Calculated properties

crystal  symmetry  functional  result
BiRhS  P213  Boltzmann equation in r²SCAN+rVV10  share of the lattice thermal conductivity that is tunnelling between modes at 300 K by the Boltzmann equation in r2SCAN 0.23 %; ratio of the best direction's lattice thermal conductivity to the worst's at 300 K by the Boltzmann equation in r2SCAN 1.00; lattice thermal conductivity in its worst direction at 300 K by the Boltzmann equation in r2SCAN 29.06 W/(m K); mean width of the phonons, as a share of their frequency, at 300 K by the Boltzmann equation in r2SCAN 0.49 %; mean lattice thermal conductivity at 300 K by the Boltzmann equation in r2SCAN 29.06 W/(m K)
SiSeS  P2$_{1}$/c  Boltzmann equation in r²SCAN+rVV10  share of the lattice thermal conductivity that is tunnelling between modes at 300 K by the Boltzmann equation in r2SCAN 1.84 %; ratio of the best direction's lattice thermal conductivity to the worst's at 300 K by the Boltzmann equation in r2SCAN 5.38; lattice thermal conductivity in its worst direction at 300 K by the Boltzmann equation in r2SCAN 1.28 W/(m K); mean width of the phonons, as a share of their frequency, at 300 K by the Boltzmann equation in r2SCAN 0.80 %; mean lattice thermal conductivity in r2SCAN with dispersion forces at 300 K 3.93 W/(m K)
Er$_{2}$InH$_{2}$  I4/mmm  Boltzmann equation in r²SCAN  share of the lattice thermal conductivity that is tunnelling between modes at 300 K by the Boltzmann equation in r2SCAN 0.99 %; mean width of the phonons, as a share of their frequency, at 300 K by the Boltzmann equation in r2SCAN 1.06 %
ZnBeSe$_{2}$  I$\bar{4}$2d  Boltzmann equation in r²SCAN  share of the lattice thermal conductivity that is tunnelling between modes at 300 K by the Boltzmann equation in r2SCAN 0.98 %; ratio of the best direction's lattice thermal conductivity to the worst's at 300 K by the Boltzmann equation in r2SCAN 1.02; lattice thermal conductivity in r2SCAN at 300 K in the worst direction 17.7 W/(m K); mean width of the phonons, as a share of their frequency, at 300 K by the Boltzmann equation in r2SCAN 0.55 %; mean lattice thermal conductivity at 300 K by the Boltzmann equation in r2SCAN 17.85 W/(m K)